Computed values

- cubic diamond (carbon), Be on a lattice site complexed with Mg on a lattice site, charge 0, spin 1, about C3v symmetry, nucleus: C with 4 C at 1.53 to 1.54 Å, 2.39 Å from the atom with the most spin, mean of 6 alike: r2SCAN on HSE06 geometries (remark: in a test radical the isotropic part was over 25% off the all-electron value) A_iso(¹³C) 12.9 MHz, dipolar part of the ¹³C hyperfine interaction, (A∥ − A_iso)/2 2.45 MHz